Crystal  Space group  Case  Method  Remark  Result
Ta5N6  P63/mcm  Mo migration by the interstitial mechanism  r2SCAN  not checked against measurements; the ideal crystal is unstable in this method; a lower path may be missing; may be a little too low, as the path may rely on the cell's periodic images  in-plane migration barrier, (001) plane 3.96 eV; E_m (3D), upper bound 6.69 eV; formation energy of the highest transition state for Mo migration, referenced to bulk Mo 6.61 eV
carbon  Fd-3m, no. 227  cadmium at a substitutional site, charge +1, spin 3/2, about Td symmetry, nucleus: C with 3 C at 1.49 Å and 1 Cd at 1.92 Å, with the most spin, mean of 4 alike  r2SCAN on HSE06 geometries  -  net spin within the atom's Voronoi cell 0.427 electrons
HfSSe (Se-Hf-S from the bottom) on HfS2 bilayer sliding from AbC AcB to AbC BaC stacking  -  sites labeled bottom to top, uppercase for anions and lowercase for cations, strained to the same lattice parameter  rev-vdW-DF2  not checked against measurements  lattice parameter a 3.645 Å; electrostatic potential step change (top − bottom, in vacuum) -126.6 mV; out-of-plane 2D switchable polarisation (magnitude of ΔP_z/2) 0.560 pC/m
heavily doped AlP (F-43m) with 1.56% substitution of P by Si ([Si] = 3.8×10²⁰ cm⁻³)  -  regular array of uncharged dopant atoms, r2SCAN-optimized cell of the undoped host, site point group -43m, spin-orbit effects omitted  r2SCAN  not checked against measurements; another form is close in energy, and other methods may prefer it; its carriers are neither clearly free nor bound  energy shift of the bottom of the conduction band on doping, with the cores of the host atoms lined up 0.015 eV; Bloch spectral weight of the CB edge 100 %; proportion of the CBM wavefunction residing on Si 0.5 %; conduction band edge spin splitting (minority minus majority) 0.004 eV
the reaction Al(dmap)(CH3)2* → Al(CH3)2* + dmap* on Ni(111)  -  dmap: 1-dimethylamino-2-propoxide  harmonic transition-state theory on rev-vdW-DF2  this method missed its lab check on barriers; only an estimate, as no saddle converged; further bonds break past the saddle  log10 of the reverse rate constant in s⁻¹ at 300 °C, per site at unit coverages 2.4; log10 of the fraction of gas-phase collisions with the surface that lead to reaction at 300 °C -4.6
Cu in place of Mo at the CSL interface of tetragonal MoSi2(110) with β-Si3N4(0001)  -  solute replacing the most open Mo atom, one per 0.53 nm², 3:1 surface-cell coincidence, 29.9° rotation, strain on Si3N4 3.1% and 2.8%  r2SCAN  not checked against measurements; an idealized interface, with no sites tried inside the Si3N4  segregation energy from substitutional solution in the MoSi2 bulk (negative when the solute is bound) -3.06 eV
aqueous process that converts HCl + In(OH)2(NHInF2(H2O))(H2O) to In(OH)2(NH2)(H2O) + InF2Cl(H2O)  -  undissociated solutes at 1 mol L⁻¹ in pure water, no explicit solvent molecules  r2SCAN-D4/SMD//B3LYP-D4  checked against only a few measurements  ΔG at 25 °C -68.4 kJ mol⁻¹
baddeleyite-type hafnium oxide  -  hydrogen interstitial adjacent to a barium dopant on a hafnium site, charge -1, atom: O with 2 Hf at 1.94 to 2.05 Å and 1 Ba at 2.38 Å, 2.4 Å from the defect  r2SCAN  -  O Bader charge q (ground state) -1.28 e; Δq_Bader(O) relative to the pristine bulk 0.01 e
W(CH2)(CH3)5_ads on tungsten (110)  -  -  r2SCAN+rVV10//rev-vdW-DF2  the same calculation in rev-vdW-DF2 missed its lab check; some starts fell apart, so it may be short-lived  formation energy relative to W(s), CH4(g) and H2(g) 3.69 eV
AlSc  Pm-3m, no. 221  random distribution of Sc on the Al sublattice, starting from ferromagnetic order, with defects on 12% of aluminum positions, or 6.1 out of 100 sites in the crystal  r2SCAN on PBEsol geometries  this functional tends to overestimate metals' moments; relaxed without spin  Fermi-level DOS per atom 0.56 states/(eV atom)
ordered Ga0.5Al0.5Sb  P-4m2, no. 115  platinum interstitial, alloy with an ordered atomic arrangement  HSE06  this charge state isn't settled  nearest-neighbor Pt-Al distance (charge state +2) 2.54 Å; nearest-neighbor Pt-Al distance (charge state 0) 2.51 Å
Nb-alloyed KTaO3 perovskite with 4 Nb on the Ta sublattice per 8 formula units  -  one quasi-random supercell, σ = 0, SG Cc, pseudocubic setting a ≤ b ≤ c, one domain, 0 K, clamped (constant strain)  LDA  the same calculation in r2SCAN+rVV10 missed its lab check; seems to include a switch that may be irreversible; the cell is polar, so this may be a frozen ferroelectric's response; the soft mode is very sensitive to the pseudopotentials  large-signal ε_r (E ∥ a, ±1 MV/cm) 203; induced polarization P_ind (1 MV/cm, E ∥ a, stiffer sense) 8.50 μC cm⁻²; W_st (1 MV/cm, E ∥ a, stiffer sense) 3.50 J/cm³; electric-field-induced polarisation at 1 MV/cm along the softer of the ±a directions 27.33 μC cm⁻²; energy-storage density W at E = 1 MV/cm (E ∥ a, softer sense) 3.56 J/cm³
A-type lanthanum oxide  -  silicon dopant on a lanthanum site, charge 0, spin 1/2, about Cs symmetry, nucleus: O with 4 La at 2.33 to 2.44 Å, 2.44 Å from the atom with the most spin, mean of 2 alike  DD-PBE0 on HSE06 geometries  this charge is never the stable one; probably depends on the cell's size  ¹⁷O Fermi contact term -2.38 MHz; electron–nuclear dipolar coupling constant T for ¹⁷O (A∥ = A_iso + 2T) -4.23 MHz; oxygen-17 quadrupole coupling constant (QCC) 1.01 MHz; net spin within the atom's Voronoi cell 0.080 electrons
SiCl4 on the Si-terminated tetragonal MoSi2(112) surface at an initial Br coverage of 6.5 atoms/nm²  -  surface cell area 1.24 nm²  RPBE//rev-vdW-DF2  the same calculation in rev-vdW-DF2 missed its lab check on clean surfaces; the surface itself rearranges; the layer has a lower arrangement that the search missed  adsorption energy, with more negative values meaning stronger binding 0.18 eV; change in E_ads with respect to the pristine surface (positive = less strongly bound) -0.04 eV
reaction HCOOH* → HCO* + OH* on Ir(211) precovered with 1.6 hfac per nm²  -  1.82 nm² cell, hfac: hexafluoroacetylacetonate  rev-vdW-DF2  this method missed its lab check on clean surfaces' barriers; the barrier may be too high, as the path starts above the reactants' lowest state; the clean surface's cell may differ in width  transition-state energy relative to that on the clean surface, both referenced to the gas phase 0.14 eV
SiH2Cl2 adsorbed on Ru/Si-terminated CsCl-type RuSi(110) precovered with 3.1 PF3 per nm²  -  surface cell area 0.97 nm²  RPBE//rev-vdW-DF2  the same calculation in rev-vdW-DF2 missed its lab check on clean surfaces; it may split as it lands; an adsorbed state may be short-lived  change in E_ads with respect to the pristine surface (positive = less strongly bound) 0.85 eV
borosilicate glass with an atomic ratio B:Si = 4:15 (modeled as Si30B8O72)  -  reaction B-O + HCl → B-Cl + H-O of one molecule with one B-O bond, attack on B with 3 O ligands, at one bond of length 1.36 Å selected for a low TS, leaving O attached to 1 B and 1 Si at 138° relative to the bond  r2SCAN on r2SCAN+rVV10 geometries  the same calculation in r2SCAN+rVV10 missed its lab check on reaction energies; the glass is a bond-switching model; the attacked bond doesn't fully break  reaction energy ΔE referenced to the isolated molecule and the bare glass, negative if favorable 0.27 eV
bare Mo(110)  -  Si atom (bonded to 3 H, and to 3 Mo of the surface) of intact adsorbed SiH3, coverage 0.89 per nm²  r2SCAN ΔSCF on r2SCAN+rVV10 geometries  its lab check passed, but had no case like this; at best metastable, as a reacted form is lower  Si 2p3/2 binding energy (referenced to the Fermi level, calibrated to one measured line) 99.68 eV
Mo(CO)6/GaN(10-10), clean surface  -  undissociated, 1.01 molecules/nm²  rev-vdW-DF2//r2SCAN+rVV10  not checked against measurements  E_ad (negative values indicate attraction to the surface) -1.77 eV
formation of PtH(CH3)2Br(CO) from Pt(CH3)2(CO) and HBr by gas-phase oxidative addition  -  -  ωB97X-D3(BJ)  -  ΔS‡ (298 K, 1 bar, singlet path, relative to separated reactants) -148.1 J/(mol K); zero-point term in the enthalpy of activation for the singlet pathway, referenced to separated reactants 4.5 kJ mol⁻¹
germanium (100) (clean p(2×2) asymmetric-dimer starting surface, HF uptake 3.1 nm⁻²)  -  recoil ejection of F from the surface, outermost F atom with 1 F-Ge bond to the surface, recoil along the outward surface normal, 1.28 nm² cell, 0 K  r2SCAN  Bader's method divides the host's own bonds unreliably  mean Bader charge on the bonded Ge neighbors before the kick 0.62 e
monoclinic arsenic triselenide  -  barium dopant on an arsenic site, 4e position, CN = 3 (Se), average neighbour distance 2.42 Å  DD-RSH-CAM  this method missed its lab check  transition level (+1/−1) above E_v 1.02 eV; transition level (+1/−1) below E_c 1.13 eV
abstraction Ru(CH2CHCHCH2)(PhEt)(g) + NH2(g) → Ru(cyclo[C(CH2CH2)CHCHCHCHCH])(CH2CHCHCH2)(g) + NH3(g)  -  PhEt: ethylbenzene  ωB97X-D3(BJ)  -  C–H bond distance (reacting bond, first reactant) 1.10 Å; Mayer's bond order for the reacting carbon-hydrogen bond in the first-listed reactant 0.97; Hirshfeld partial charge on the Ru atom of the first reactant 0.32 e; Hirshfeld partial charge on C at the reaction center of the first reactant -0.12 e
2H-aluminum nitride  -  hydrogen interstitial adjacent to a hafnium dopant on an aluminum site, charge -1, spin 1/2, about C1 symmetry, nucleus: Al with 4 N at 1.87 to 1.90 Å, 5.38 Å from the atom with the most spin  DD-PBE0 on HSE06 geometries  the isotropic part lacks core polarization  ²⁷Al isotropic hyperfine coupling constant 31.6 MHz; ²⁷Al dipolar hyperfine coupling b (A_∥ = a_iso + 2b) 1.25 MHz
NO adsorbed on Si(111)-(1×1)-Cl with monolayer Cl termination of the top Si atoms  -  coverage 0.87 per nm², reacted: its N on 2 Si, its O on 1 Si, inserted into a surface bond, and in the surface 1 Si-Si bond opened  rev-vdW-DF2//r2SCAN+rVV10  not checked against measurements; other products may be lower  reactive chemisorption energy, gas-phase reference (negative = exothermic) -0.18 eV
the aqueous cleavage of the Si-H bond of Si(SiH3)3-H (a cluster model of silicon) by HF2⁻  -  no further explicit waters, etchant at 1 mol/L, associative path  ωB97M-V/SMD//B3LYP-D4  this method missed its lab check; the change with temperature is unreliable; with so few waters the barrier may be far off  Gibbs free energy barrier at 80 °C (largest rise from the reactants or any preceding minimum) 81.3 kJ mol⁻¹; log10 of the reaction rate per bond in 1/s from the Eyring equation at 80 °C with 1 M etchant 0.8
β-Si3N4(0001) covered with NH2 (6.0 nm⁻²) and NH (6.0 nm⁻²)  -  band of the wag of NH2 bonded to Hf and N (mixed with the N-N stretch of NH2 bonded to Hf and N; one mode per cell) at the reacting site after the step N-HfCl3* + N2H4 → N-HfCl2(NHNH2)* + HCl (earlier: HfCl4 binds at N-H and loses Cl as HCl), cell area 1.5 nm²  PBEsol  not checked against measurements; the product may have lower forms; rough, from few k-points  integrated IR absorption intensity per cell, summed over both in-plane polarisations 46 km/mol
a-InZnO (In:Zn = 5:1)  -  O atom (of a hydroxyl; neighbours In at 2.20 Å (which has 6 O), In at 2.23 Å (6 O), In at 2.29 Å (6 O); H at 0.995 Å; 1.0 Å from the defect) at interstitial H (charge +1; as a hydroxyl; nearest metals In at 2.6 Å, In at 2.7 Å, In at 2.7 Å, In at 2.8 Å and In at 3.0 Å), spectrum broadened by 1 eV, photon energies calibrated using the experimental ZnO peak  LAK with a full core hole on r2SCAN geometries  not checked against measurements; a learned potential made the glass  O K-edge σ_abs at peak 1 of 2 0.86 Mb; O K-edge XANES peak height (absolute cross section, 2nd of 2 peaks) 1.35 Mb
α-alumina  R-3c, no. 167  hydrogen interstitial adjacent to a zirconium dopant on an aluminum site, charge -1, spin 1/2, about C1 symmetry, nucleus: Al with 6 O at 1.85 to 2.01 Å, 3.44 Å from the atom with the most spin  HSE06  the isotropic part lacks core polarization  smallest-magnitude principal value of the ²⁷Al hyperfine tensor 14.9 MHz; intermediate-magnitude principal value of the ²⁷Al hyperfine tensor 15.4 MHz; largest-magnitude principal value of the ²⁷Al hyperfine tensor 17.9 MHz
SiF2CH3 adsorbed on CoSi2(110) exposing both Co and Si atoms  -  -  rev-vdW-DF2  -  total net Bader charge summed over the adsorbate atoms -0.01 e; work function shift on adsorption at 1 adsorbate per 1.21 nm² 0.18 eV; highest harmonic wavenumber of the adsorbate 3029 1/cm
clean MgO(100)  -  etch step CF4(g) → CF3 (on 1 Mg and 1 O) + F (on 1 Mg), with the surface's Mg-O parted (CF4 breaking its C-F bond), 1.41 nm² surface cell  HSE06-D3(BJ)//r2SCAN+rVV10  not checked against measurements  adsorption energy ΔE_ads of the unreacted species (more negative = more strongly bound) -0.23 eV; energy change on forming the product from the separated reactants -0.52 eV
near-interfacial V_O defect with one N atom added, a-Al2O3 on a-InGaZnO4  -  2.4 Å into the a-InGaZnO4 from interface 1  HSE06  one site in one model; a nearby site is lower; a lower state of another sort isn't counted; a lower structure may be missing; includes a wider rearrangement of the stack; not checked against measurements  DFT reaction energy of passivation against N2 molecules, E_F at mid-gap in amorphous InGaZnO4 (negative values exothermic) -1.26 eV; passivation energy relative to NH3 less 3/2 H2, E_F at midgap of amorphous InGaZnO4 (negative if exothermic) -0.15 eV